[rev-vdW-DF2 on r2SCAN+rVV10 geometries] one Si atom on free-standing graphene with a single C vacancy (remark: barely checked against measurements): energy required to remove the atom from its most stable site to the free-atom state = 8.48 eV
[r2SCAN+rVV10] single Mo atom on freestanding h-BN monolayer with a 21.8° tilt grain boundary of pentagon-heptagon (5-7) pairs containing B-B bonds (remark: this method missed its lab check): −ΔE_ads at the most stable site, relative to the free atom = 0.66 eV, ETS − E_free atom for penetration through the sheet = 2.50 eV, formation energy at the most stable site, referenced to bulk Mo = 5.34 eV, transition-state energy for passing through the sheet, relative to bulk Mo = 8.49 eV, energy at the most stable site relative to an adatom on the pristine sheet = -0.41 eV, energy at the top of the pass-through path measured from the adatom state on the pristine monolayer = 2.75 eV
[RPBE on r2SCAN+rVV10 geometries] one Ti atom on free-standing monolayer 1T-HfS2 with one S vacancy in the upper face (remark: the same calculation in r2SCAN+rVV10 missed its lab check; a site away from the opening is lower): −ΔE_ads at the most stable site, relative to the free atom = 4.33 eV, energy at the most stable site relative to an adatom on the pristine sheet = -0.26 eV
[rev-vdW-DF2 on r2SCAN+rVV10 geometries] single Rh atom on freestanding 1H-WS2 monolayer with two adjacent S column vacancies (four S atoms missing) (remark: the same calculation in r2SCAN+rVV10 missed its lab check): −ΔE_ads at the most stable site, relative to the free atom = 5.13 eV, ETS − E_free atom for penetration through the sheet = -3.07 eV, energy at the most stable site relative to an adatom on the pristine sheet = -2.14 eV, energy at the top of the pass-through path measured from the adatom state on the pristine monolayer = -0.08 eV
[r2SCAN] Cu in Fm-3m, B-C pair (interstitial B and interstitial C), 108-site supercell, 1.56 Å apart, sharing 2 host neighbours, B beside 6 Cu, C beside 6 Cu (remark: not checked against measurements; the lone B has another site of nearly the same energy): pair binding energy (positive when binding is favorable) = 0.306 eV
[r2SCAN+rVV10 on rev-vdW-DF2 geometries] W adatom on free-standing 1H-TaS2 monolayer with a Ta monovacancy (remark: this method missed its lab check; noisy, as this method makes the sheet falsely magnetic): −ΔE_ads at the most stable site, relative to the free atom = 13.27 eV, energy at the most stable site relative to an adatom on the pristine sheet = -7.95 eV
[HSE06+rVV10 on r2SCAN+rVV10 geometries] Au (single atom) / free-standing pristine 1L GaS (remark: the same calculation in r2SCAN+rVV10 missed its lab check): −ΔE_ads at the most stable site, relative to the free atom = 1.26 eV, ETS − E_free atom for penetration through the sheet = 0.33 eV
[r2SCAN+rVV10] one molybdenum atom on an unsupported 1H-WSe2 monolayer with two neighbouring selenium vacancies on the upper side (remark: this method missed its lab check): −ΔE_ads at the most stable site, relative to the free atom = 4.13 eV, formation energy at the most stable site, referenced to bulk Mo = 1.86 eV, energy at the most stable site relative to an adatom on the pristine sheet = -3.41 eV
[r2SCAN+rVV10] one Fe atom on free-standing monolayer 1H-MoS2 with a 21.8° tilt boundary of pentagons and heptagons, with Mo-Mo bonds (remark: this method missed its lab check): −ΔE_ads at the most stable site, relative to the free atom = 4.51 eV, ETS − E_free atom for penetration through the sheet = -3.66 eV, formation energy at the most stable site, referenced to bulk Fe = 0.38 eV, transition-state energy for passing through the sheet, relative to bulk Fe = 1.22 eV, energy at the most stable site relative to an adatom on the pristine sheet = -2.43 eV, energy at the top of the pass-through path measured from the adatom state on the pristine monolayer = -1.59 eV
[r2SCAN+rVV10] single K atom on freestanding h-BN monolayer with a 21.8° tilt grain boundary of pentagon-heptagon (5-7) pairs containing N-N bonds (remark: this method missed its lab check): −ΔE_ads at the most stable site, relative to the free atom = 0.41 eV, ETS − E_free atom for penetration through the sheet = 6.95 eV, formation energy at the most stable site, referenced to bulk K = 0.51 eV, transition-state energy for passing through the sheet, relative to bulk K = 7.87 eV, energy at the most stable site relative to an adatom on the pristine sheet = -0.22 eV, energy at the top of the pass-through path measured from the adatom state on the pristine monolayer = 7.14 eV
[HSE06+rVV10 on r2SCAN+rVV10 geometries] one cadmium atom on free-standing graphene with a six-atom hole (one ring) whose 6 rim atoms are replaced by nitrogen (remark: the same calculation in r2SCAN+rVV10 missed its lab check): −ΔE_ads at the most stable site, relative to the free atom = 1.57 eV, energy at the most stable site relative to an adatom on the pristine sheet = -1.39 eV
[RPBE on r2SCAN+rVV10 geometries] single Ta atom on S-deficient freestanding monolayer 1T-ZrS2, one S atom removed from the top surface (remark: the same calculation in r2SCAN+rVV10 missed its lab check; a lower state that displaces an atom of the sheet isn't counted): −ΔE_ads at the most stable site, relative to the free atom = 5.57 eV, energy at the most stable site relative to an adatom on the pristine sheet = -0.24 eV
[RPBE on r2SCAN+rVV10 geometries] single Fe atom on freestanding 1T-HfSe2 monolayer with two Se vacancies at nearest sites on opposite faces (remark: the same calculation in r2SCAN+rVV10 missed its lab check; the empty opening is metastable): −ΔE_ads at the most stable site, relative to the free atom = 3.56 eV, ETS − E_free atom for penetration through the sheet = -2.49 eV, energy at the most stable site relative to an adatom on the pristine sheet = -0.56 eV, energy at the top of the pass-through path measured from the adatom state on the pristine monolayer = 0.50 eV
[r2SCAN] aluminium (Al) in Fm-3m, pair of nitrogen and oxygen interstitials, supercell with 108 lattice sites (remark: not checked against measurements; the interaction reaches far, so further shells and periodic images may matter): binding energy (most stable structure identified, positive for attraction and negative for repulsion) = 0.374 eV
[r2SCAN+rVV10] one selenium atom on free-standing single-layer hexagonal BN containing a single nitrogen vacancy, the relaxed defect's two sides differ, and one is called the upper (remark: barely checked against measurements): energy required to remove the atom from its most stable site to the free-atom state = 4.88 eV, energy relative to an adatom on the pristine sheet (at its deepest site) = -4.44 eV
[rev-vdW-DF2 on r2SCAN+rVV10 geometries] one Na atom on free-standing pristine monolayer 1T-HfS2 (remark: the same calculation in r2SCAN+rVV10 missed its lab check): −ΔE_ads at the most stable site, relative to the free atom = 2.26 eV
[r2SCAN+rVV10] Au adatom on free-standing O-doped 1H-WS2 monolayer (one upper-face S replaced by O) (remark: this method missed its lab check): −ΔE_ads at the most stable site, relative to the free atom = 0.96 eV, ETS − E_free atom for penetration through the sheet = 5.84 eV, formation energy at the most stable site, referenced to bulk Au = 2.85 eV, transition-state energy for passing through the sheet, relative to bulk Au = 9.65 eV, energy at the most stable site relative to an adatom on the pristine sheet = 0.00 eV, energy at the top of the pass-through path measured from the adatom state on the pristine monolayer = 6.80 eV
[r2SCAN+rVV10] one Li atom on free-standing monolayer 1T-HfS2 with one S vacancy in the upper face (remark: this method missed its lab check; a site away from the opening is lower): −ΔE_ads at the most stable site, relative to the free atom = 2.58 eV, formation energy at the most stable site, referenced to bulk Li = -0.96 eV, energy at the most stable site relative to an adatom on the pristine sheet = 0.25 eV
[rev-vdW-DF2 on r2SCAN+rVV10 geometries] one Ru atom on free-standing pristine monolayer 1H-MoS2, at 4% biaxial tension (remark: the same calculation in r2SCAN+rVV10 missed its lab check): −ΔE_ads at the most stable site, relative to the free atom = 3.70 eV, ETS − E_free atom for penetration through the sheet = -2.45 eV
[HSE06+rVV10 on r2SCAN+rVV10 geometries] isolated Ga atom on suspended pristine graphene (remark: the same calculation in r2SCAN+rVV10 missed its lab check; may not be converged): −ΔE_ads at the most stable site, relative to the free atom = 1.00 eV, ETS − E_free atom for penetration through the sheet = 9.50 eV
[rev-vdW-DF2 on r2SCAN+rVV10 geometries] single Sr atom on freestanding pristine monolayer 1T-TiS2 (remark: the same calculation in r2SCAN+rVV10 missed its lab check): −ΔE_ads at the most stable site, relative to the free atom = 4.51 eV, ETS − E_free atom for penetration through the sheet = 0.46 eV
[r2SCAN+rVV10] one Mo atom on free-standing monolayer 1T-SnS2 with one S vacancy in the upper face (remark: this method missed its lab check; may not be converged): −ΔE_ads at the most stable site, relative to the free atom = 5.80 eV, formation energy at the most stable site, referenced to bulk Mo = 0.19 eV, energy at the most stable site relative to an adatom on the pristine sheet = -2.05 eV
[r2SCAN+rVV10] Au on free-standing graphene with a quadruple vacancy formed by removing one C and its three nearest neighbours (remark: this method missed its lab check): −ΔE_ads at the most stable site, relative to the free atom = 2.03 eV, formation energy at the most stable site, referenced to bulk Au = 1.78 eV, energy at the most stable site relative to an adatom on the pristine sheet = -1.53 eV
[r2SCAN+rVV10 on rev-vdW-DF2 geometries] one Cr atom on free-standing monolayer 1H-TaS2 with one Ta vacancy (remark: this method missed its lab check; noisy, as this method makes the sheet falsely magnetic): −ΔE_ads at the most stable site, relative to the free atom = 8.38 eV, energy at the most stable site relative to an adatom on the pristine sheet = -5.31 eV